Calculated properties

Compound; Functional; Remark; SD over samples of ε(+1/-1) (most stable site for each charge, hydride only at q = -1) [eV]
H interstitial in an amorphous Sn-Zn mixed oxide (Sn:Zn = 1:1 by moles of metal); HSE06; "a learned potential made the glass; not checked against measurements; the RPA puts such levels lower in energy"; 0.08